K3LaY2Te6 (C2/m) by HSEsol → calculated electronic band gap 1.97 eV
Cu2HgGeSTe2Se (Cm, #8), on the lattice of Cu2HgSiSTe2Se by PET-OMat-S (machine-learned potential) (remark: without LO-TO splitting) → highest Γ-point phonon frequency 312 cm^-1
Pt2Cu5Ni (I4/mmm, #139), +2% biaxial strain in the (100) plane by DFT (PBEsol) (remark: doubtful: the average over energy may be far from the value at the Fermi level itself, and can even change the other way) → electronic density of states near the Fermi level (within about 0.2 eV) 0.762 states/eV per atom
GePtO4 (P2/m, #10) by r2SCAN meta-GGA → atomic volume 10.1 Å³/atom
Ag2AuIn (P4/mmm, #123) by PET-OMAD-S (machine-learned potential) → elastic stiffness coefficient c44 24.90 GPa, polycrystalline Poisson's ratio ν (Hill average) 0.394
VWMo2Si8 (P4/mmm, #123) by MS0 → atomic volume 13.2 Å³/atom
Ti5ZnAl4 (P4/mmm) by DFT (PBEsol) → formation energy -0.38 eV per atom
BeAg2TiSe4 (I-4, #82) by HISS+SOC → atomic volume 23.3 Å³/atom